At the r2SCAN-D4//ωB97X-D3(BJ) level, Cl-atom loss on electron ionization of gaseous PtCl(CO) (products: Pt(CO)⁺ + Cl + 2 e⁻) (remark: not checked against measurements) shows a thermochemical threshold energy at 0 K of 12.63 eV.

According to DFT-r2SCAN, an extra zinc atom in fluorosilicate glass (SiOF) with F content of 7% (charge state 0, averaged over cells) (remark: the glass is a bond-switching model) has a Bader charge of Zn (at the start of migration) of 0.10 e, a net spin moment (at the start of migration) of 0 μB, a distance from Zn to its nearest atom (at the start of migration) of 3.13 Å and a strain energy of the glass (at the start of migration) of 0.01 eV.

At the DFT-HSE06 level, a Cl substitutional on Te in zincblende ZnTe (atoms exchanged with reservoirs of the pure elements) (remark: not checked against measurements) shows a formation energy with Fermi level in mid gap of 0.15 eV, a most stable charge with Fermi level in mid gap of 1 e, a formation energy with Fermi level at valence band top (charge +1) of -1.01 eV and a formation energy with Fermi level at valence band top (charge -1) of 2.54 eV.

At the r2SCAN+rVV10 level, BuOH adsorbed on α-cristobalite SiO2(101) with 4.9 single silanols per nm² (coverage 0.61 per nm², intact) (remark: this method missed its lab check) shows an adsorption energy (negative if bound) of -0.98 eV.

At the rev-vdW-DF2 level, the formation of SiCl<sub>2</sub>* and an adsorbed bromine atom from SiBrCl<sub>2</sub>* on silicon-terminated C49-type TiSi<sub>2</sub>(021) (Miller indices for a < c < b) shows a Si-Br distance in the transition state (breaking bond) of 3.43 Å, a magnitude of the transition state's imaginary frequency (rigid slab) of 86 cm-1, a net Bader charge on the adsorbate in the transition state of -0.86 e and a zero-point correction to the forward barrier of -0.02 eV.

According to HSE06 (relaxed in HSE06), O interstitial defect in amorphous InGaZnO<sub>4</sub> (at a site where it rests at charge 0 as a peroxide ion, with O bonded to Ga at 2.05 Å, and O bonded to In at 2.15 Å, In at 2.21 Å, In at 2.65 Å) (remark: a learned potential made the glass; not checked against measurements, and a related check on crystals missed; one site in one model) has a transition level below conduction band (0/-1) of 0.46 eV, a transition level below conduction band (-1/-2) of 1.05 eV, a transition level above valence band (0/-2) of 1.77 eV, a transition level above valence band (0/-1) of 2.06 eV and a transition level above valence band (-1/-2) of 1.47 eV.

According to scalar-relativistic r2SCAN, a two-atom system of uncharged Ir and Au in free space (lowest electronic state found, interaction energy divided by the bare nuclear Coulomb repulsion) (remark: not checked against measurements; lacks spin-orbit coupling, which matters here) has a screening function (1.2 Å apart) of 0.00178, a screening function (1.3 Å apart) of 0.00123, a screening function (1.4 Å apart) of 0.000831, a screening function (1.5 Å apart) of 0.000551, a screening function (1.6 Å apart) of 0.000354 and a screening function (1.8 Å apart) of 0.000121.

At the DFT-HSE06 level, S on O's site in bixbyite In2O3 (Ia-3) (charge +1, spin 1/2, about C1 symmetry, nucleus: In with 6 O at 2.12 to 2.25 Å, 3.57 Å from the atom with the most spin) (remark: this charge is never the stable one; the isotropic part lacks core polarization) shows a principal ¹¹⁵In hyperfine value (smallest in size) of -50.7 MHz, a principal ¹¹⁵In hyperfine value (middle in size) of -51.2 MHz and a principal ¹¹⁵In hyperfine value (largest in size) of -55.1 MHz.

At the DFT-HSE06 level, a Sb substitutional on N in α-GaN (total magnetization (μB): 1 for q = +1, 0 for q = 0) shows a mass-weighted displacement ΔQ between the charge states (+1/0) of 1.48 amu^½ Å and a largest displacement of an atom between the charge states (+1/0) of 0.09 Å.

According to DFT-r2SCAN, H in an interstitial position in diamond-cubic Ge (net charge +1 e) (remark: rough, as an atom is too loosely held to be harmonic) has an on-site force constant of H (softest direction) of 0.5 eV/Å², an on-site force constant of H (intermediate direction) of 0.5 eV/Å² and an on-site force constant of H (stiffest direction) of 13.8 eV/Å².

At the scalar-relativistic r2SCAN level, a two-atom system of uncharged Na and Xe in free space (lowest-energy state found, with respect to the isolated atoms) (remark: not checked against measurements) shows an interaction energy (3.25 Å apart) of 0.109 eV, an interaction energy (3.5 Å apart) of 0.058 eV and an interaction energy (3.75 Å apart) of 0.028 eV.

At the DFT-PBEsol level, H at the Σ11 (113)[1-10] symmetric tilt grain boundary in fcc Ir (one solute atom per 0.86 nm²) (remark: only its sign in r2SCAN was checked against measurements) shows a Rice-Wang change in the work of separation per solute atom (negative if embrittling) (solute at its most stable site on either fracture surface) of -1.38 eV.

According to ωB97M-V/C-PCM//B3LYP-D4, the aqueous cleavage of the Hf-O bond of Hf(OH)3-OTi(OH)3 (a cluster model of doped or mixed HfO2) by water (extra explicit H2O: 3, medium: pure water, reaction: hydrolysis) (remark: this method missed its lab check; the change with temperature is unreliable; the metal has fewer neighbors than in many solids, so may react far more easily than its film; the metal may hold too few waters; ωB97M-V's barriers on metals are below measured ones; forms with a further bridge, which can be much lower, were left out) has a log10 of the Eyring rate per bond in s⁻¹ (80 °C, in pure water) of -1.1 and a log10 of the Eyring rate per bond in s⁻¹ (160 °C, in pure water) of 1.2.

According to RPBE//r2SCAN+rVV10, the reaction GeH3(g) + H* → GeH4(g) (abstraction by a radical) at a surface Si atom on (2×1) phase of H-capped Si(001) (in-plane supercell area of 2.36 nm²) (remark: not checked against measurements) has an adsorption energy before reaction (negative if bound) of 0.18 eV, a reaction energy (from the separated reactants to the separated products) of -0.25 eV, a reaction energy (from the separated reactants to the adsorbed products, before desorption) of -0.17 eV and a desorption energy of the gaseous product of -0.08 eV.

At the RPBE on rescaled PBEsol geometries level, a freestanding 1.78 nm (0001) film of Co (P6<sub>3</sub>/mmc, #194) (9-atomic-layer-thick film) (remark: this method missed its lab check on elements' work functions) shows a work function of 4.73 eV.

At the optB86b-vdW on r2SCAN geometries level, Zn dissolved in WN (Pm-3m, #221) (chemical-potential range limited by precipitation of the pure elements or by vacancies forming spontaneously, without other compounds as competing phases) (remark: not checked against measurements) shows an equilibrium activation energy of diffusion as an interstitial, from its most stable site (W-rich) of 4.95 eV and an equilibrium activation energy of diffusion as an interstitial, from its most stable site (N-rich) of 4.95 eV.

According to harmonic transition-state theory on r2SCAN+rVV10//rev-vdW-DF2, the elementary step cyclo[C(CH<sub>2</sub>CH<sub>3</sub>)CH<sub>2</sub>CH<sub>2</sub>CH<sub>2</sub>CH]* → cyclo[C(CH<sub>2</sub>CH<sub>3</sub>)CH<sub>2</sub>CH<sub>2</sub>CHCH]* + H* on the Al/Ni-terminated NiAl(110) surface (remark: the same calculation in rev-vdW-DF2 missed its lab check on barriers) has a log10 of the forward rate constant in s⁻¹ (200 °C) of 2.7, a log10 of the forward rate constant in s⁻¹ (300 °C) of 4.5, a log10 of the forward rate constant in s⁻¹ (400 °C) of 5.8, a log10 of the backward rate constant in s⁻¹ (300 °C, per site at unit coverages) of 8.2 and a log10 of the reaction probability per collision from the gas (300 °C) of -6.0.

At the ωB97X-D3(BJ) level, gaseous HNO (name: nitroxyl) shows a N-O distance of 1.194 Å, a N-H distance of 1.059 Å and a H-N-O angle of 109 degrees.

According to r2SCAN+rVV10, single Ta atom on S-deficient freestanding monolayer GaS, one S atom removed from the top surface (initial adsorption site, atom arriving from below) has a Bader charge of Ta of 0.88 e, a Hirshfeld moment of Ta of 2.97 μB, a net spin moment of 5 μB, a shortest Ta-S distance of 2.50 Å and a shortest Ta-Ga distance of 2.83 Å.

According to DFT-HSE06, a N substitutional on O in wurtzite ZnO (P6<sub>3</sub>mc, #186) (charge +1, spin 1, about C1 symmetry, nucleus: O with 4 Zn at 1.96 to 1.99 Å, 3.12 Å from the atom with the most spin) (remark: this charge is never the stable one) has an isotropic ¹⁷O hyperfine coupling a of -3.49 MHz, an axial ¹⁷O hyperfine coupling b (A∥ = a + 2b) of -3.63 MHz, a quadrupole coupling eQVzz/h of ¹⁷O of -0.64 MHz, a field-gradient asymmetry η of 0.65, a net spin on the atom (in its Voronoi cell) of 0.038 electrons and a net s spin on the atom (in its PAW sphere) of 0.001 electrons.

At the r2SCAN+rVV10 level, a perovskite SrTiO<sub>3</sub> supercell of 4 formula units with 1 Ti replaced by Zn and another 2 by Ta (most stable configuration found, fully relaxed cell, P1 symmetry) (remark: not checked against measurements) shows a mean bond length of Zn of 2.063 Å, a shortest bond of Zn of 2.054 Å, an effective coordination number of Zn of 6, a largest displacement of Zn from its ideal site of 0.00 Å and a largest displacement of O from its ideal site of 0.31 Å.

At the DFT-r2SCAN level, an O atom (neighbours In at 2.04 Å (which has 5 O), In at 2.11 Å (6 O), In at 2.12 Å (6 O); 2.55 Å from the defect) at an O vacancy holding one H (charge -1; as H on metal; the missing O was bonded to 1 In and 2 Ga; nearest metals Ga at 1.7 Å, Ga at 1.9 Å, In at 2.0 Å, In at 3.2 Å and Ga at 3.2 Å) in a-InGaO (In:Ga = 3:1) (remark: not checked against measurements; a learned potential made the glass; it may ionize in a larger cell; metals trap two of the electrons, and in HSE06 such forms are almost never as stable as charge +1; without the cell's charged background, about 0.2 eV higher per unit of positive charge; with the core hole its sign may differ) shows an initial-state O 1s binding-energy shift (relative to its element's mean in the defect-free film) of -0.24 eV and an initial-state O 1s binding-energy shift (relative to the same atom without the defect) of -0.69 eV.

According to r2SCAN on r2SCAN+rVV10 geometries, a surface Al atom (bonded to F and 4 O, and to O of the adsorbate; 1.7 Å below the adsorbate-free surface's top heavy atom) beside intact adsorbed EtOH on amorphous Al<sub>2</sub>O<sub>3</sub> bearing 7.2 fluorine atoms per square nanometer (areal coverage of 0.90 per square nanometer) (remark: one small patch, and a learned potential made the glass; the surface is metastable, as it has a lower form) has a Bader charge of Al (ground state) of 2.53 e and a Bader charge of Al (with the core hole, counting its charge) of 2.99 e.

According to r2SCAN+rVV10//rev-vdW-DF2, the adsorbed-state conversion of Ti(NH<sub>3</sub>)Cl<sub>3</sub> into Ti(HCl)(NH<sub>2</sub>)Cl<sub>2</sub> on (100)-oriented TiN with nitrogen/titanium surface termination (remark: this method puts whole depositions too far uphill) has a reaction energy (each species adsorbed separately) of 1.26 eV.

According to ωB97X-D3(BJ), the reactant complex of the gas-phase reaction Hf(CH3O)3Cp + Si(O)(OSiH3)2 → Hf(OSi(OCH3)(OSiH3)2)(CH3O)2Cp (singlet; second reactant: a molecular model of a silanone, which is an Si=O; surface modeled: silica) has an entropy at 298 K and 1 bar relative to the separated reactants of -230.0 J/(mol K), a Hf-O distance (additional bond between the two reactants) of 2.27 Å, a Hf-O Mayer bond order (additional bond between the two reactants) of 0.33 and a total Hirshfeld charge on the first reactant's atoms of 0.35 e.

At the PBEsol (partly with r2SCAN force constants) + T-matrix and Boltzmann transport level, an In substitutional on Zr in m-ZrO<sub>2</sub> (direction-averaged, q = -1, n<sub>def</sub> = 1e20 cm⁻³, carrier-phonon scattering not included) (remark: the same calculation in r2SCAN missed its lab check on dopants that give free carriers; the defect's scattering is probably a little low; the host's anharmonic force constants fit less well than usual) shows a lattice thermal conductivity at 300 K (with only the defect's force-constant change) of 10.2 W/(m K).

According to r2SCAN-D4//ωB97X-D3(BJ), the gas-phase dissociative ionization e⁻ + SiMe(OH) → Si(OH) + CH3⁺ + 2 e⁻ (remark: not checked against measurements) has a thermochemical threshold energy at 0 K of 13.09 eV.

At the DFT-PBEsol level, wurtzite AlN with Ca on 12.5% of the cation sites and compensating vacancies on 4.17% of the N sites (stress-free, Al<sub>42</sub>Ca<sub>6</sub>N<sub>46</sub> SQS supercell, one configuration) (remark: the same calculation in r2SCAN+rVV10 missed its lab check) shows an optical permittivity perpendicular to c of 5.15 and an optical permittivity along c of 5.38.

At the ωB97M-V//ωB97X-D3(BJ) level, the negative-ion formation pathway Sn(NH<sub>2</sub>) + e⁻ → NH<sub>2</sub>⁻ + Sn in the gas phase (remark: not checked against measurements; an atom's spin-orbit lowering may be too small) shows a thermochemical threshold energy at 0 K of 2.35 eV.

According to r2SCAN+rVV10 on r2SCAN geometries, an extra Rb atom in fluorosilicate glass (SiOF) with 7% F (charge +1, mean over cells) (remark: not checked against measurements; the glass is a bond-switching model) has a barrier to migrate 10 Å from its lowest site of 1.23 eV.

According to HSE06-D3(BJ)//r2SCAN+rVV10, the reaction O-H* + HfCp(NMe2)3 → O-Hf(C5H5)(NMe2)2* + HNMe2 (HfCp(NMe2)3 = (cyclopentadienyl)tris(dimethylamido)hafnium) on amorphous HfO<sub>2</sub> film surface with an areal OH density of 6.7/nm² (A = 1.19 nm² per cell) (remark: r2SCAN+rVV10 missed its lab check on barriers; a lower path may exist; one patch of a glass that a learned potential made) has a transition-state energy (relative to the separated reactants) of -1.75 eV.

At the ωB97M-V/SMD//B3LYP-D4 level, TS2 of the aqueous Si(OH)<sub>2</sub>F-OSi(OH)<sub>3</sub> + H2O reaction assisted by H<sub>3</sub>PO<sub>4</sub> (Si–O cleavage, cluster model of SiO<sub>2</sub>) (3 further explicit waters, etchant at 1 mol/L, associative path; at this point: 2 H transfers) shows a Si-O Wiberg bond order (bond to the leaving group) of 0.42, an intrinsic atomic orbital charge on the central Si of 1.93 e and an intrinsic atomic orbital charge on the leaving O of -0.94 e.